Calculated properties

r²SCAN+rVV10 predicts that Mg2HgCdTe4 (I-42m) has a lattice thermal conductivity in its best direction at 300 K by the Boltzmann equation in r2SCAN of 1.81 W/(m K).

r²SCAN+rVV10 gives MgSb2Se4 (C2/m) (temperature: 300) a lattice thermal conductivity in its best direction at 300 K by the Boltzmann equation in r2SCAN of 2.95 W/(m K), a mean lattice thermal conductivity with one isotope of each element at 300 K by the Boltzmann equation in r2SCAN of 1.61 W/(m K), a share of the heat-carrying phonons' scattering that is by four-phonon collisions at 300 K by the Boltzmann equation in r2SCAN of 6.4 %, a free path beyond which half of the heat is carried at 300 K by the Boltzmann equation in r2SCAN of 16.9 nm, a lattice thermal conductivity along a at 300 K by the Boltzmann equation in r2SCAN of 1.29 W/(m K) and a lattice thermal conductivity along b at 300 K by the Boltzmann equation in r2SCAN of 2.95 W/(m K).